Calculated properties

rev-vdW-DF2 predicts that Ti(CH3NCH2)(N(CH3)2)3 adsorbed on Si-terminated C49-TiSi2(021) (axes a < c < b) has a smallest bond length between Ti of the adsorbate and Si of the surface of 3.08 angstrom, a shortest Ti_ads–Ti_surf distance of 3.19 angstrom, a smallest bond length between C of the adsorbate and Si of the surface of 1.94 angstrom, a smallest bond length between N of the adsorbate and Si of the surface of 1.84 angstrom, a max. Ti-N bond length (adsorbate) of 2.33 angstrom and a max. C-N bond length (adsorbate) of 1.49 angstrom.